{"compound": "rhombohedral Pd2AgSn4(10-11) slab", "space_group": "R-3m, no. 166", "system": "7.5 Å thick", "method": "HSE06 hybrid DFT", "work function [eV]": 4.30}
{"compound": "monoclinic HfZrS2Te2", "space_group": "P2/m, no. 10", "system": "isolated sheet, 1-layer slab", "method": "DFT-LDA", "work function [eV]": 5.32}
{"compound": "Mn5Ge", "system": "(100) film, about 7 Å thick", "method": "DFT (PBEsol)", "remark": "doubtful", "work function [eV]": 4.67}
{"compound": "tetragonal FePd8(110) slab", "space_group": "I4/mmm, no. 139", "system": "11.6 Å thick", "method": "DFT (PBEsol)", "work function [eV]": 5.08}
{"compound": "tetragonal WRu2Al(110) slab", "space_group": "P4/mmm, no. 123", "system": "8.4 Å thick", "method": "DFT (PBEsol)", "work function [eV]": 4.89}
{"compound": "tetragonal Co3Pt4Cu(110) slab", "space_group": "P4/mmm, no. 123", "system": "9.5 Å thick", "method": "HSE06 hybrid DFT", "remark": "doubtful: the cells may be in different spin or electronic states, so their differences needn't come from the stated change", "work function [eV]": 4.81}
{"compound": "CuO2Br", "space_group": "R-3m", "system": "(11-20) surface, 9.4 Å film", "method": "HISS", "remark": "doubtful", "work function [eV]": 6.14}
{"compound": "trigonal Ti3MoRh2(10-10) slab", "space_group": "P-3m1, no. 164", "system": "11.3 Å thick", "method": "DFT (PBEsol)", "work function [eV]": 3.71}
{"compound": "tetragonal PtAuSn4(101) slab", "space_group": "P4/mmm, no. 123", "system": "15.2 Å thick", "method": "AM05", "work function [eV]": 3.94}
{"compound": "tetragonal YZrBi(100) slab", "space_group": "I4/mmm, no. 139", "system": "8.5 Å thick", "method": "optB86b-vdW", "work function [eV]": 3.81}
{"compound": "WMo4Si3", "space_group": "I4/mcm", "system": "(101) surface, 10.9 Å film", "method": "MVS", "work function [eV]": 4.48}
{"compound": "rhombohedral CdSnAsSb(11-20) slab", "space_group": "R3m, no. 160", "system": "6.7 Å thick", "method": "MS-PBEl", "remark": "doubtful", "work function [eV]": 4.82}
{"compound": "tetragonal BaLa3(110) slab", "space_group": "P4/mmm, no. 123", "system": "10.5 Å thick", "method": "r2SCAN meta-GGA", "work function [eV]": 2.43}
{"compound": "Pd2Ga2Al", "system": "film, in (10-10) orientation,, ~11 Å thick, indexed on the ordered crystal's axes, outermost Ga replaced by Tl", "method": "WC", "work function [eV]": 4.12}
{"compound": "Ti4NiGaN2", "space_group": "P-6m2", "system": "(11-20) surface, 7.4 Å film", "method": "DFT (PBEsol)", "work function [eV]": 3.28}
{"compound": "Ba3Au4", "system": "film, in (010) orientation,, ~12 Å thick", "method": "HSE06 hybrid DFT", "remark": "doubtful: this k-mesh is coarse for a metal", "work function [eV]": 2.50}
{"compound": "cubic RuPtZnAl(110) slab", "space_group": "F-43m, no. 216", "system": "8.5 Å thick", "method": "r2SCAN+SOC", "work function [eV]": 4.82}
{"compound": "V2Ni13", "space_group": "P-1", "system": "(100) surface, 8.5 Å film", "method": "DFT (PBEsol)", "work function [eV]": 4.76}
{"compound": "orthorhombic RhPt2B(100) slab", "space_group": "Pmmn, no. 59", "system": "8.3 Å thick", "method": "HSE06 hybrid DFT", "remark": "doubtful: the cells may differ in a second way, such as a distortion that only some of them made, so their differences needn't come from the stated change", "work function [eV]": 5.25}
{"compound": "tetragonal TiAuAl(110) slab", "space_group": "I4mm, no. 107", "system": "8.3 Å thick", "method": "HSE06 hybrid DFT", "work function [eV]": 4.39}
{"compound": "tetragonal Ag5Al2(110) slab", "space_group": "I4/mmm, no. 139", "system": "6.5 Å thick", "method": "HSE06 hybrid DFT", "work function [eV]": 4.25}
{"compound": "cubic Sc2PtPd(110) slab", "space_group": "Fm-3m, no. 225", "system": "6.9 Å thick", "method": "r2SCAN meta-GGA", "work function [eV]": 3.73}
{"compound": "monoclinic Hf2CoSn(100) slab", "space_group": "P2_1/m, no. 11", "system": "5.4 Å thick", "method": "optB88-vdW", "work function [eV]": 4.12}
{"compound": "LaIr2SnSb", "space_group": "P4/nmm", "system": "(100) surface, 8.8 Å film", "method": "DFT-LDA", "work function [eV]": 4.26}